Compound & Symmetry & System & Method & Result \\
\hline
Au$_{2}$CuSn$_{4}$ & C2/m, no. 12 & - & HSE12s & density of states within about 0.4 eV of the Fermi level 0.334 states/eV per atom \\
Zr$_{2}$TiMoC$_{4}$ & C2/m, no. 12 & neutral $\mathrm{Zr_{Ti}}$, cell size N$_{atoms}$ = 32 & DFT (LDA) & density of states within about 0.4 eV of the Fermi level 0.341 states/eV per atom \\
Zr5P2Se4 & C2/m & neutral Se vacancy (6-fold site), 33-atom cell & vdW-DF3-opt1 & density of states within about 0.4 eV of the Fermi level 0.479 states/eV per atom \\
In2Au2Sn & P-3m1 & - & DFT-HSE06 & density of states within about 0.4 eV of the Fermi level 0.382 states/eV per atom \\
body-centered cubic vanadium & - & $\mathrm{Sn_{V}}$, 1 out of 32 & DFT-PBEsol & density of states within about 0.4 eV of the Fermi level 1.451 states/eV per atom \\
Sr2CuSi & R3m & - & DFT-HSE06 & density of states within about 0.4 eV of the Fermi level 0.528 states/eV per atom \\
LaGe3 & R-3m & Si substituting for Ge (12-fold site), 11.1% Si & TASK & density of states within about 0.4 eV of the Fermi level 0.360 states/eV per atom \\
Y$_{8}$GaP$_{3}$Se$_{4}$ & R$\bar{3}$m, no. 166 & $\mathrm{Te_{Se}}$ (site 2 of 2), 1 out of 8 & DFT-HSE06 & density of states within about 0.4 eV of the Fermi level 0.238 states/eV per atom \\
BaAg$_{2}$BSe$_{4}$ & I$\bar{4}$2m, no. 121 & neutral $\mathrm{Vac_{B}}$, cell size N$_{atoms}$ = 32 & TASK & density of states within about 0.4 eV of the Fermi level 0.395 states/eV per atom \\
B2 CoFe & Pm$\bar{3}$m, no. 221 & $\mathrm{Zn_{Fe}}$, 1 out of 16 & DFT-PBEsol & density of states within about 0.4 eV of the Fermi level 0.778 states/eV per atom; spin polarisation near the Fermi level -58.66 %; net spin moment of the cell 68.31 μB; largest spin moment on one atom 2.793 μB \\
WPt3 & Pmmn & - & DFT-PBEsol & density of states within about 0.4 eV of the Fermi level 0.587 states/eV per atom \\
TiCoSi & P31m, no. 157 & $\mathrm{Y_{Ti}}$, 1 out of 9 & HISS & density of states within about 0.4 eV of the Fermi level 0.299 states/eV per atom \\
Hf$_{3}$CrAl$_{2}$C$_{2}$ & P3m1, no. 156 & neutral $\mathrm{Vac_{Al}}$ (12-fold site), cell size N$_{atoms}$ = 32 & DFT-r2SCAN & density of states within about 0.4 eV of the Fermi level 0.385 states/eV per atom; largest spin moment on one atom 2.153 μB \\
La$_{2}$Ni$_{3}$AuAs$_{4}$ & P$\bar{4}$m2, no. 115 & neutral $\mathrm{Ni_{Au}}$, cell size N$_{atoms}$ = 40 & DFT-HSE06 & density of states within about 0.4 eV of the Fermi level 0.312 states/eV per atom \\
Y4SiPTe2 & P2/m, #10 & - & HISS & density of states within about 0.4 eV of the Fermi level 0.237 states/eV per atom \\
Hf5Ge3 & P63/mcm & Mg substituting for Hf (15-fold site), 1 in 20 & r²SCAN+SOC & density of states within about 0.4 eV of the Fermi level 0.465 states/eV per atom \\
A15 Ta$_{3}$Au & - & $\mathrm{Lu_{Au}}$, 1 out of 8 & rMS-RPBEl & density of states within about 0.4 eV of the Fermi level 1.050 states/eV per atom \\
Zr$_{3}$Sb$_{4}$ & I4/mmm, no. 139 & $\mathrm{Nb_{Zr}}$ (14-fold site), 1 out of 15 & mBEEF & density of states within about 0.4 eV of the Fermi level 0.531 states/eV per atom \\
Bi$_{2}$Pd & Pa$\bar{3}$, no. 205 & neutral $\mathrm{Bi_{Pd}}$, cell size N$_{atoms}$ = 24 & HSE12 & density of states within about 0.4 eV of the Fermi level 0.407 states/eV per atom \\
Mg$_{3}$NbFe$_{8}$ & Cm, no. 8 & $\mathrm{Pt_{Fe}}$ (site 3 of 4), 1 out of 24 & DFT-r2SCAN & density of states within about 0.4 eV of the Fermi level 0.666 states/eV per atom; spin polarisation near the Fermi level -35.01 %; net spin moment of the cell 51.23 μB; largest spin moment on one atom 2.717 μB \\
IrCoNi2Al4 & I4mm & neutral Al vacancy (site 1 of 2), 32-atom cell & DFT (LDA) & density of states within about 0.4 eV of the Fermi level 0.490 states/eV per atom \\
TiW5Al2 & P-4m2 & - & r²SCAN+SOC & density of states within about 0.4 eV of the Fermi level 0.479 states/eV per atom \\
ordered Hf$_{1.5}$Ti$_{0.5}$Pd & P4mm, no. 99 & - & DFT-HSE06 & density of states within about 0.4 eV of the Fermi level 0.539 states/eV per atom \\
Mo$_{3}$IrPtAl$_{3}$ & R3, no. 146 & neutral $\mathrm{Ir_{Pt}}$, cell size N$_{atoms}$ = 32 & SCAN+rVV10 & density of states within about 0.4 eV of the Fermi level 0.761 states/eV per atom \\